With PBEsol ΔSCF on HSE06 geometries, we obtain for a Si atom (bonded to 1 F at 1.59 Å, 1 O at 1.64 Å and 2 Si at 2.36 Å; bonded to the added F; 0.5 Å into the Si from the Si/SiO2 interface at the channel's lower face) at a Si dangling bond (backed by two Si and one O) with added F (charge 0; 0.2 Å into the amorphous SiO2 from the Si/SiO2 interface at the channel's lower face) in a stack of lanthanum-doped HfO2/SiO2 on (001) silicon (remark: atoms' shifts narrowly missed their lab check; one small model of the interface; the frozen core made Si's shifts 12% too large in test molecules) a core-level Si 2p binding-energy shift (relative to the same atom without the defect) of 0.77 eV, an initial-state part of the Si 2p shift (relative to the same atom without the defect) of 0.63 eV and a final-state (screening) part of the Si 2p shift (relative to the same atom without the defect) of 0.14 eV.
Calculations on a defect pair of a Si vacancy defect and P at the Si position (VSi–PSi) in hafnon (hafnium silicate) (charge -3, atom: Si with 6 O at 1.79 to 1.81 Å, part of the defect) with PBEsol ΔSCF on r2SCAN geometries (remark: such values missed their lab check; the frozen core may make Si's shifts 10 to 20% too large) yield a core-level Si 2p binding-energy shift (relative to the perfect crystal) of -0.86 eV.
Calculations on a Si atom (bonded to 3 O at 1.62 to 1.65 Å and 1 Si at 2.63 Å; 1.4 Å from the defect's centre; 3.3 Å into the amorphous SiO2 from the interface) at an O vacancy (charge 0; 3.0 Å into the amorphous SiO2 from the interface) in a stack of SiO2/strained-Si0.5Ge0.5(001) (in-plane lattice constant of Si) with r2SCAN ΔSCF on HSE06 geometries (remark: atoms' shifts narrowly missed their lab check; one small model of the interface; the alloy is an ordered stand-in; a final state kept from drawing electrons into an empty level; the frozen core made Si's shifts 12% too large in test molecules) yield a core-level Si 2p binding-energy shift (relative to the same atom without the defect) of -0.69 eV.
Calculations on a Si atom (bonded to 1 H at 1.60 Å and 3 Si at 2.32 to 2.35 Å; bonded to the added H; 6.2 Å into the Si from the interface) at interstitial H (charge +1; 7.0 Å into the Si from the interface) in a stack of SiO2/Si(001) interface with HSE06 ΔSCF (remark: atoms' shifts narrowly missed their lab check; one small model of the interface; the frozen core made Si's shifts 12% too large in test molecules) yield a core-level Si 2p binding-energy shift (relative to the mean line inside the Si without the defect) of 1.13 eV.
With HSE06 ΔSCF, we obtain for a Si atom (bonded to 1 H at 1.49 Å, 1 O at 1.63 Å and 2 Si at 2.32 to 2.36 Å; bonded to the added H; 1.1 Å into the Si from the interface) at a regular Si-Si bond with added 2 H (charge 0; 1.0 Å into the Si from the interface) in a stack of Si4O5N2/Si(001) interface (remark: atoms' shifts narrowly missed their lab check; one small model of the interface; a bond of the stack has broken; the frozen core made Si's shifts 12% too large in test molecules) a core-level Si 2p binding-energy shift (relative to the mean line inside the Si without the defect) of 1.02 eV.
Calculations on a vacancy of O next to a vacancy of O in ZrSiO4 (space group I41/amd) (charge -2, atom: Si with 3 O at 1.70 to 1.71 Å, 1.3 Å from the defect) with PBEsol ΔSCF on r2SCAN geometries (remark: such values missed their lab check; the frozen core may make Si's shifts 10 to 20% too large) yield a core-level Si 2p binding-energy shift (relative to the perfect crystal) of -1.82 eV.
Calculations on a Si atom (bonded to 3 C at 1.84 to 1.87 Å and 1 O at 1.85 Å; bonded to the added O; 3.3 Å into the 4H-SiC from the interface at the Si face (0001) of 4H-SiC) at a regular C-C bond with added O (charge +2; 0.9 Å into the 4H-SiC from the interface at the Si face (0001) of 4H-SiC) in a stack of 4H-SiC/SiO2 heterostructure formed on the polar faces (model no. 4) with r2SCAN ΔSCF on HSE06 geometries (remark: atoms' shifts narrowly missed their lab check; one small model of the interface; atoms move off their sites; the passivant doesn't stay bonded at the defect; a bond of the stack has broken; the named bond stays whole, and another breaks; the frozen core made Si's shifts 12% too large in test molecules) yield a core-level Si 2p binding-energy shift (relative to the mean line inside the 4H-SiC without the defect) of 1.94 eV.
With r2SCAN ΔSCF on HSE06 geometries, we obtain for a Si atom (bonded to 3 O at 1.63 to 1.65 Å and 1 Si at 2.47 Å; 1.4 Å from the defect's centre; 5.9 Å into the amorphous SiO2 from the other interface) at an O vacancy (charge 0; 5.6 Å into the amorphous SiO2 from the interface) in a stack of SiO2/strained-Si0.75Ge0.25(001) (in-plane lattice constant of Si) (remark: atoms' shifts narrowly missed their lab check; one small model of the interface; the alloy is an ordered stand-in; the frozen core made Si's shifts 12% too large in test molecules; includes this model's interface dipole) a core-level Si 2p binding-energy shift (relative to the mean line inside the Si0.75Ge0.25 without the defect) of 3.64 eV.
Calculations on a Si atom (bonded to 4 O at 1.59 to 1.77 Å; 2.9 Å from the defect's centre; 1.5 Å into the amorphous SiO2 from the Si/SiO2 interface at the channel's lower face) at an O vacancy (charge +2; 2.3 Å into the amorphous SiO2 from the SiO2/Hf0.5Zr0.5O2 interface nearest the channel's lower face) in a stack of Si(001)/SiO2/Hf0.5Zr0.5O2 stack with HSE06 ΔSCF (remark: atoms' shifts narrowly missed their lab check; one small model of the interface; includes a wider rearrangement of the stack; atoms move off their sites; the frozen core made Si's shifts 12% too large in test molecules; includes this model's interface dipole) yield a core-level Si 2p binding-energy shift (relative to the mean line inside the Si without the defect) of 4.51 eV.
Calculations on a Si atom (bonded to 1 O at 1.70 Å, 1 Si at 2.42 Å and 1 Ge at 2.47 Å; 0.0 Å from the defect's centre; at the Si0.5Ge0.5/SiO2 interface at the channel's lower face) at a Si dangling bond (backed by one Ge, one O and one Si) (charge -1; at the Si0.5Ge0.5/SiO2 interface at the channel's lower face) in a stack of HfO2/SiO2 gate stack on Si0.5Ge0.5(001) biaxially strained to Si with PBEsol ΔSCF on HSE06 geometries (remark: atoms' shifts narrowly missed their lab check; one small model of the interface; the alloy is an ordered stand-in; the frozen core made Si's shifts 12% too large in test molecules) yield a core-level Si 2p binding-energy shift (relative to the mean line inside the Si0.5Ge0.5 without the defect) of -0.38 eV, an initial-state part of the Si 2p shift (relative to the mean line inside the Si0.5Ge0.5 without the defect) of -0.76 eV and a final-state (screening) part of the Si 2p shift (relative to the mean line inside the Si0.5Ge0.5 without the defect) of 0.38 eV.
Calculations on a defect pair of a Si antisite on the C site and Sc at the Si position (SiC–ScSi) in 4H-silicon carbide (space group No. 186) (4H polytype, charge +1, on the Si site with 4 C at 1.88 to 1.89 Å and the C site with 4 Si at 1.88 to 1.90 Å, atom: Si with 2 C at 2.02 to 2.46 Å, 3 Si at 2.10 to 2.22 Å and 1 Sc at 2.58 Å, part of the defect) with PBEsol ΔSCF on r2SCAN geometries (remark: such values missed their lab check; the frozen core may make Si's shifts 10 to 20% too large) yield a core-level Si 2p binding-energy shift (relative to the mean over Si's sites in the perfect crystal) of -0.35 eV.
Calculations on Mg on Al's site next to Si on Al's site in wurtzite AlN (space group P63mc) (charge 0, atom: Si with 4 N at 1.73 to 1.79 Å, part of the defect) with r2SCAN ΔSCF (remark: such values missed their lab check; the frozen core may make Si's shifts 10 to 20% too large) yield a core-level Si 2p binding-energy shift (relative to Si on Al's site at charge +1) of -0.64 eV, an initial-state part of the Si 2p shift (relative to Si on Al's site at charge +1) of -0.65 eV and a final-state (screening) part of the Si 2p shift (relative to Si on Al's site at charge +1) of 0.01 eV.
With HSE06 ΔSCF, we obtain for a Si atom (bonded to 4 O at 1.60 to 1.75 Å; 2.7 Å from the defect's centre; 2.7 Å into the amorphous SiO2 from the interface) at an O vacancy (charge +2; 4.3 Å into the amorphous SiO2 from the interface) in a stack of GaN(1-100)–SiO2 interface structure (remark: atoms' shifts narrowly missed their lab check; one small model of the interface; the frozen core made Si's shifts 12% too large in test molecules) a core-level Si 2p binding-energy shift (relative to the mean line inside the amorphous SiO2 without the defect) of 1.58 eV.
Calculations on a Si atom (bonded to 1 H at 1.47 Å, 2 Si at 2.34 to 2.35 Å and 1 Ge at 2.38 Å; bonded to the added H; 4.6 Å into the Si0.75Ge0.25 from the Si0.75Ge0.25/SiO2 interface at the channel's upper face) at a Si vacancy with added 4 H (charge 0; 3.0 Å into the Si0.75Ge0.25 from the Si0.75Ge0.25/SiO2 interface at the channel's upper face) in a stack of HfO2/SiO2 gate stack on Si0.75Ge0.25(001) biaxially strained to Si with PBEsol ΔSCF on HSE06 geometries (remark: atoms' shifts narrowly missed their lab check; one small model of the interface; the alloy is an ordered stand-in; the frozen core made Si's shifts 12% too large in test molecules) yield a core-level Si 2p binding-energy shift (relative to the same atom without the defect) of -0.17 eV, an initial-state part of the Si 2p shift (relative to the same atom without the defect) of -0.33 eV and a final-state (screening) part of the Si 2p shift (relative to the same atom without the defect) of 0.16 eV.
With PBEsol ΔSCF on HSE06 geometries, we obtain for a Si atom (bonded to 2 Si at 2.33 to 2.36 Å and 2 Ge at 2.39 to 2.43 Å; 3.9 Å from the defect's centre; 4.9 Å into the Si0.5Ge0.5 from the interface) at a Si vacancy (charge -1; spin moment 1 μB; 7.7 Å into the Si0.5Ge0.5 from the interface) in a stack of Si0.5Ge0.5 grown pseudomorphically on Si(001) (remark: atoms' shifts narrowly missed their lab check; one small model of the interface; the mean of any spin-split line; the frozen core made Si's shifts 12% too large in test molecules) a core-level Si 2p binding-energy shift (relative to the same atom without the defect) of -0.35 eV.